Simulation summary

ordered InSe0.5S0.5 in No. 160 was studied in PBE+D3, where its calculated band gap equals 0.45 eV.

ScTaPd2Sn2 in No. 160 was studied in GW (G₀W₀@PBEsol), where its calculated smallest direct gap equals 1.403 eV.

Within HSEsol, NaGeNO in No. 29 (+4.5% shear deformation between [001] and [010]) is found to have a calculated smallest direct gap of 4.402 eV.

Pt2NiAg2Cu7 in No. 47 (under biaxial strain of -3.6% in the (001) plane, other dimensions fixed) was studied in DFT-PBEsol, where its density of states within about 0.4 eV of the Fermi level equals 0.441 states/eV per atom, its energy relative to the unstrained cell equals 45.39 meV/atom and its mean in-plane stress, positive in tension equals -17.00 GPa.

Within rVV10, SnMoS2Se2 in No. 156 (+1.5% equibiaxial strain in (0001)) is found to have a volume of 22.6 Å³/atom.

Within DFT-PBE, ZnCoNiO4 in Imma is found to have a volume of 9.9 Å³/atom.

MgGaAlO4 in No. 74 (-1% equibiaxial strain in (001)) was studied in PET-OMAD-S (machine-learned potential), where its energy relative to the unstrained cell equals 1.330 meV/atom and its mean in-plane stress, positive in tension equals -2.196 GPa.

Within DFT-PBEsol, MgZnTi2O6 in No. 15 is found to have a lowest optical phonon at the zone centre (negative if imaginary) of 71.81 cm⁻¹.